r2SCAN+rVV10 gives α-PbO2-type TiO2 with 1 Sc and 1 Sb both substituting for Ti per 16 formula units (lowest arrangement found, stress-free, space group P1) (remark: not checked against measurements; the α-PbO2-type cell's phonons weren't tested) an average distance from Ti to its bonded neighbors of 1.940 Å, a Ti effective coordination number of 5.5, an average distance from Sb to its bonded neighbors of 1.984 Å, a Sb effective coordination number of 6, an average distance from Sc to its bonded neighbors of 2.076 Å and a Sc effective coordination number of 5.9.

r2SCAN+rVV10 gives the anatase polymorph of TiO2 with 1 Be and 1 W incorporated substitutionally at Ti sites for every 16 formula units (lowest arrangement found, stress-free, space group P1) (remark: not checked against measurements) an average distance from Ti to its bonded neighbors of 1.943 Å, a Ti effective coordination number of 5.9, an average distance from W to its bonded neighbors of 1.877 Å, a W effective coordination number of 5.3, an average distance from Be to its bonded neighbors of 1.567 Å and a Be effective coordination number of 3.

r2SCAN+rVV10 predicts that In-doped rutile TiO2 with 1 In replacing Ti and 1 interstitial Li per 16 formula units (lowest arrangement found, stress-free, space group P1) (remark: not checked against measurements; the rutile cell can't hold a distortion that may lower it) has an average distance from Ti to its bonded neighbors of 1.950 Å, a shortest Ti–X bond (X = any bonded atom) of 1.834 Å, a Ti effective coordination number of 5.7, a maximum displacement of titanium atoms from their ideal sites of 0.26 Å, an average distance from In to its bonded neighbors of 2.116 Å and a shortest In–X bond (X = any bonded atom) of 2.105 Å.

r2SCAN+rVV10 gives anatase-phase TiO2 with 1 Ti replaced by Sc and 1 O replaced by Cl in a cell of 16 formula units (lowest arrangement found, stress-free, space group Pm) (remark: not checked against measurements) an average distance from Ti to its bonded neighbors of 1.944 Å, a shortest Ti–X bond (X = any bonded atom) of 1.799 Å, a Ti effective coordination number of 5.7, a maximum displacement of titanium atoms from their ideal sites of 0.23 Å, an average distance from Sc to its bonded neighbors of 2.069 Å and a shortest Sc–X bond (X = any bonded atom) of 2.002 Å.